Simulation summary

According to HSE06, lanthanum yttrium molybdenum oxide (La35YMo6O72) in P1 has a theoretical band gap of 3.72 eV.

At the r2SCAN0 level, β-Y2Si2O7 in C2/m shows a theoretical band gap of 7.70 eV.

At the r2SCAN level, strontium gold germanide (Sr2Au3Ge5) in Ibam shows a theoretical band gap of 0.00 eV.

According to r2SCAN, TlBiO3 in R-3 has a theoretical band gap of 1.62 eV.

According to HSE06, cesium aluminum telluride (CsAlTe3) in P21/c has a theoretical band gap of 2.14 eV.

According to HSE06, barium thulium oxide (BaTm2O4) in Cmcm (remark: 4f levels left out) has a theoretical band gap of 4.42 eV.

At the r2SCAN level, magnesium gallium vanadium oxide (Mg7GaV8O16) in P-1 shows a theoretical band gap of 0.00 eV.

According to r2SCANh, Cu8In7VSe8S8 in C2 has a theoretical band gap of 1.24 eV.

According to HSE06, gallium tin oxide (Ga10Sn2O19) in Cmc21 has a theoretical band gap of 2.86 eV.

At the PBEsol level, zirconium palladium gallium antimonide (Zr7Pd16Ga8Sb) in Fm-3m shows a theoretical band gap of 0.00 eV.

At the HSE06 level, RbCOF3 in P21/c shows a theoretical band gap of 8.53 eV.

At the r2SCAN+rVV10 level, PrPO4 in P21/c (remark: 4f levels left out) shows a theoretical band gap of 6.33 eV.

As measured, Mg2GeO4 (spinel, Fd-3m) has an optical gap of 5.1 eV (film, spectroscopic ellipsometry). According to r2SCAN+U, spinel Mg2GeO4 has a theoretical band gap of 4.12 eV.

According to r2SCAN, magnesium platinum boride (Mg2Pt3B) in P4332 (non-spin-polarized) has a theoretical band gap of 0.00 eV.

According to HSE06, schafarzikite-type ZnSb2O4 has a theoretical band gap of 3.70 eV.

At the PBE0 level, Pb8Ge7WF48 in P-1 shows a theoretical band gap of 3.05 eV.

According to DD-r2SCANH with spin-orbit coupling, CdInSbTe in R3m has a theoretical band gap of 0.67 eV.

In the lab, AgCd2GaSe4 (phase not stated) shows a band gap of 1.74 eV (77 K, approximate value). According to G0W0 with spin-orbit coupling, silver cadmium gallium selenide (AgCd2GaSe4) in Cm has a theoretical band gap of 0.50 eV.

According to HSE06, bismuth gallium selenide (BiGaSe3) in Ama2 has a theoretical band gap of 1.90 eV.

At the DD-r2SCANH with spin-orbit coupling level, Cu2BeSiSe4 in I-42m shows a theoretical band gap of 1.73 eV.

At the r2SCAN level, CaTa2Ru3 in P4/mmm shows a theoretical band gap of 0.00 eV.

According to HSEsol, Zn8GaSi7Sb16 in I-4 has a theoretical band gap of 0.00 eV.

At the HSE06 level, SrBe(PO4)F in Cc shows a theoretical band gap of 7.99 eV.

According to r2SCAN, MgFeIr intermetallic in P4/nmm has a theoretical band gap of 0.00 eV.